Crystal & Space group & Case & Method & Remark & Result \\
\hline
RuAl(110) with 4.0 Br per nm² on its terrace & - & etch step *AlBr + *Br → AlBr2(g) (the Al is an adatom, and takes Br from the terrace), 1.00 nm² cell & r2SCAN+rVV10 & not checked against measurements; other bonds change too; r2SCAN+rVV10's magnetism here may be an artefact; the open-shell product is less sure; the saddle may be that of another motion & overall barrier (largest rise from any state to a later one, desorption included) 4.39 eV \\
amorphous SiO2 with 4.1 OH per nm², carrying the product of O-H* + Mo(NtBu)2(NMe2)2 → O-Mo(NtBu)2(NMe2)* + HNMe2 & - & reaction Mo(NtBu)2(NMe2)* + H2 → MoH(NtBu)(NHtBu)(NMe2)*, 1.45 nm² cell, gas at 10 Pa & transition-state theory on rev-vdW-DF2//r2SCAN+rVV10 & not checked against measurements; one patch of a glass that a learned potential made; the slab has a lower form; with estimated vibrations & log10 of the rate constant of the reaction from the adsorbed state in s⁻¹ (250 °C) -3.4 \\
NF$_3$ bound to hydroxylated monoclinic ZrO$_2$(-111), areal density of bridging OH 4.5/nm² & - & coverage 0.75 per nm², intact & ωB97M-V//r2SCAN+rVV10 & not checked against measurements; at best metastable, as a reacted form is lower in r2SCAN+rVV10 & adsorption energy (negative if bound) -0.46 eV \\
reaction Rh(cod)(Cp)* → Rh(cyclo[CCHCHCHCH])(cod)* + H* on Rh(111) precovered with 3.8 NH per nm² & - & 1.57 nm² cell, cod: 1,5-cyclooctadiene & rev-vdW-DF2 & this method missed its lab check on clean surfaces' barriers & activation barrier from the adsorbed reactant 0.26 eV \\
ZrCl$_4$ precursor or reactant on an unpassivated monoclinic HfO$_2$(-111) surface & - & coverage 0.76 per nm², intact & rev-vdW-DF2//r2SCAN+rVV10 & not checked against measurements; partly dissociated, with a bond stretched by over 18% & adsorption energy (negative if bound) -2.93 eV \\
Me-amd overlayer on the Ru(10-15) surface & - & 1.69 nm² cell, Me-amd: N,N'-dimethylacetamidinate & rev-vdW-DF2 & a forced packing, past saturation & work function (4.7 per nm²) 2.96 eV; mean Bader charge per adsorbate (4.7 per nm²) -0.47 e \\
Si(100)-(2×1), with one H on each dimer atom & - & C atom (in C5H9O2; bonded to 3 H and C; one of 2 alike) of reacted acetylacetone (enol) (turned into C5H9O2 (with H from the slab, on Si)), coverage 0.85 per nm² & HSE06 ΔSCF on r2SCAN+rVV10 geometries & not checked against measurements; other products may be lower & core-level C 1s binding-energy shift (relative to C bonded to 3 H and C in gaseous Hacac, 1.50 Å from its heavy neighbour) -1.72 eV \\
clean Cu(111) surface & - & C atom (bonded to 3 H and N; one of 3 alike) of intact adsorbed NMe3, coverage 1.14 per nm² & PBEsol ΔSCF on r2SCAN+rVV10 geometries & its lab check passed, but had no case like this & core-level C 1s binding energy (from the Fermi level, calibrated to one measured line) 285.58 eV \\
monoclinic Ga$_2$O$_3$ & - & fourfold O site & DFT (PBEsol) & - & distance from O to Ga (the nearest Ga) 1.87 Å; stretching force constant between O and Ga (the nearest Ga) 9.6 eV/Å²; distance from O to Ga (the 2nd nearest Ga) 2.02 Å; stretching force constant between O and Ga (the 2nd nearest Ga) 3.2 eV/Å²; distance from O to Ga (the 3rd to 4th nearest Ga) 2.08 Å; stretching force constant between O and Ga (the 3rd to 4th nearest Ga) 1.2 eV/Å² \\
a-InGaZnO$_4$ obtained at a quenching rate of 3 K ps⁻¹ & - & Ga atom (bonded to 4 O; 3.28 Å from the defect) at interstitial H (charge -1; as H on metal; nearest metals Ga at 1.6 Å, Zn at 2.0 Å, Zn at 2.4 Å, Ga at 3.1 Å and Zn at 3.1 Å) & DFT (r2SCAN) & such values missed their lab check; a learned potential made the glass; usually not the lowest form at this charge; the sign means little, as η is near 1 & quadrupole coupling C_Q of ⁷¹Ga -24.2 MHz; field-gradient asymmetry η 0.95 \\
the reaction CH3C(C)CH3* → CH3C(C)CH2* + H* on Ir(111) & - & - & rev-vdW-DF2 & - & C-H distance in the transition state (breaking bond) 1.47 Å; magnitude of the transition state's imaginary frequency (rigid slab) 726 cm-1; net Bader charge on the adsorbate in the transition state -0.25 e; zero-point correction to the forward barrier -0.13 eV \\
gas-phase ion-pair formation e⁻ + SiMe2F → SiMeF⁺ + CH3⁻ + e⁻ & - & - & CCSD(T)//ωB97X-D3(BJ) & not checked against measurements & thermochemical threshold energy at 0 K 11.11 eV \\
bare α-Al2O3(0001) & - & O atom (bonded to H and C, and to Al of the surface) of intact adsorbed EtOH, coverage 0.73 per nm² & r2SCAN ΔSCF on r2SCAN+rVV10 geometries & - & core-level O 1s binding energy (from the vacuum level of the adsorbate-free surface, calibrated to one measured line) 539.88 eV; core-level O 1s binding-energy shift (relative to the substrate's own line) 4.54 eV; initial-state part of the O 1s shift (relative to the substrate's own line) 3.45 eV; final-state (screening) part of the O 1s shift (relative to the substrate's own line) 1.09 eV \\
Hf$_4$NiP & P4/mcc, #124 & r2SCAN structure & PBEsol + Boltzmann transport with a constant relaxation time & the same calculation in r2SCAN missed its lab check on Hall coefficients for a constant mean free path; a component's sign depends on the scattering that is assumed & ordinary weak-field Hall coefficient at 295 K (negative if electron-like) (field along a) 1.59 ×10⁻¹⁰ m³/C; ordinary weak-field Hall coefficient at 295 K (negative if electron-like) (field along c) -0.918 ×10⁻¹⁰ m³/C; ordinary weak-field Hall coefficient at 295 K (negative if electron-like) (averaged over directions) 0.753 ×10⁻¹⁰ m³/C \\
TiSi$_2$ & Fddd, #70 & suspended (001)-oriented film, 1.07 nm in thickness,, with a the shortest axis and c the longest, 5 atomic layers, with 5.1 N atoms/nm² adsorbed in an ordered layer on the top face, 300 K, current along [1-10] & DFT (r2SCAN) & not checked against measurements & ballistic conductance per width (Fermi level shifted by -0.2 eV) 5.63 G₀/nm; ballistic conductance per width (Fermi level shifted by -0.1 eV) 4.67 G₀/nm; ballistic conductance per width (Fermi level shifted by +0.1 eV) 5.43 G₀/nm; ballistic conductance per width (Fermi level shifted by +0.2 eV) 5.81 G₀/nm \\
gas-phase reaction TiCp2(NMe2)2 → TiCp2(NMe2) + NMe2 & - & - & a collision-limit estimate on PBE0-D3(BJ) & not checked against measurements & log10 of an upper bound on the high-pressure rate constant in s⁻¹ (200 °C) 2.4; log10 of an upper bound on the high-pressure rate constant in s⁻¹ (300 °C) 5.5; log10 of an upper bound on the high-pressure rate constant in s⁻¹ (400 °C) 7.6 \\
interstitial molecular O$_2$ in amorphous In$_2$O$_3$ & - & at a site beside a void where it rests at charge 0 as a triplet O2 molecule, with O bonded to no metal, and O bonded to In at 2.54 Å & HSE06 (relaxed in HSE06) & a learned potential made the glass; not checked against measurements, and a related check on crystals missed; one site in one model & effective correlation energy U 0.49 eV \\
SiCl(a) + H(a) → HCl(a) + Si(a) on Mo(321) & - & - & harmonic transition-state theory on RPBE//rev-vdW-DF2 & the barrier may be far too high, as the path may not begin at the reactant's lowest pose; probably too high; only an estimate, as no saddle converged & log10 of the forward rate constant in s⁻¹ (200 °C, per site at unit coverages) -3.1; log10 of the forward rate constant in s⁻¹ (300 °C, per site at unit coverages) -0.1; log10 of the forward rate constant in s⁻¹ (400 °C, per site at unit coverages) 2.0; log10 of the backward rate constant in s⁻¹ (300 °C, per site at unit coverages) 13.1 \\
Ti(CH$_3$)Cl(ads) → TiCl(ads) + CH$_3$(ads) on γ-TiAl(110) with Al termination & - & - & harmonic transition-state theory on rev-vdW-DF2 & this method missed its lab check on barriers & log10 of the forward rate constant in s⁻¹ (200 °C) 2.2; log10 of the forward rate constant in s⁻¹ (300 °C) 4.3; log10 of the forward rate constant in s⁻¹ (400 °C) 5.7; log10 of the backward rate constant in s⁻¹ (300 °C, per site at unit coverages) 9.3 \\
Sb-doped antipolar orthorhombic Pbca HfO$_2$ with 18.8% Sb on the cation sites and 4.69% charge-compensating O vacancies on the O sites & - & stress-free, one quasi-random Hf26Sb6O61 cell & DFT (r2SCAN) & not checked against measurements; a more distorted form of the stress-free antipolar phase is lower & shortest edge of the pseudocubic cell 5.052 Å; middle edge of the pseudocubic cell 5.138 Å; longest edge of the pseudocubic cell 5.286 Å \\
H$_2$ adsorbed on the Si-terminated CoSi$_2$(111) surface precovered with 16.1 Si atoms/nm² & - & 1.12 nm² cell & rev-vdW-DF2 & - & H-H bond length within the adsorbate 0.75 Å \\
I2(ads) on NiSi(111) with Ni/Si termination & - & - & rev-vdW-DF2 & this method missed its lab check; some starts fell apart, so it may be short-lived & adsorption energy (negative if bound) -1.00 eV; formation energy (against HI(g) and H2(g)) -0.98 eV \\
fluorinated wurtzite ZnO (10-10) surface with an F coverage of 11.9 nm⁻² & - & reaction Zn* + PMe3(g) → Zn(PMe3)* at a top Zn atom (originally bonded to 4 F and 1 O), 1.34 nm² cell & r2SCAN+rVV10 & not checked against measurements; a state may be metastable; the surface is metastable, as it has a lower form & reaction energy of the ligand's uptake -1.50 eV \\
FeSi-type RuSi & - & Al$_{i}$ & hybrid DFT (HSE06) & an unsure finite-size correction; a lower state may be missing; spin-orbit coupling matters here, and is left out; a less sure level; a level near a band edge may be too shallow; this method missed its lab check & transition level above valence band (+3/+2) 0.31 eV; transition level below conduction band (+3/+2) 0.44 eV; transition level above valence band (+2/+1) 0.73 eV; transition level below conduction band (+2/+1) 0.02 eV \\